Calculated properties

| formula | symmetry | case | theory | result | measured |
|---|---|---|---|---|---|
| Si₁₁Sn | P4̄m2, tetragonal | - | PET-OMat-S (machine-learned potential) | C44 63.37 GPa; Poisson's ratio νH in the Hill approximation 0.227; estimated Vickers hardness (empirical correlation) 8.107 GPa; longitudinal wave speed cL in a polycrystal 7.432 km s⁻¹; aggregate shear-wave velocity VS 4.416 km s⁻¹; Debye temperature (elastic) 523.6 K | - |
| molybdenum | - | - | RPBE | C44 102.9 GPa | C44 109 GPa (single crystal, 293 K) |
| trilithium arsenide | P6₃/mmc, hexagonal | lattice fixed to that of Li₃Sb | PET-OMAD-S (machine-learned potential) | C44 11.48 GPa; Poisson's ratio νH in the Hill approximation 0.137; longitudinal wave speed cL in a polycrystal 4.038 km s⁻¹; aggregate shear-wave velocity VS 2.619 km s⁻¹; Debye temperature (elastic) 319.2 K | - |
| PdPtTi₆ | P4/mmm, tetragonal | - | PET-OMat-S (machine-learned potential) | C44 21.03 GPa | - |